Computed values

According to r²SCAN, cleavage through a sheet of Ir on Mo sites in the (100) plane of Mo (Im-3m) (2.52 Ir per nm² or 1 per 4 primitive cells of the plane, neutral cell, cut between atomic planes 1.58 Å apart, with Ir on the relaxed surface after cleaving) (remark: r2SCAN probably overstates the clean faces' magnetism) has a work function Φ (of the face with Ir) of 3.9 eV.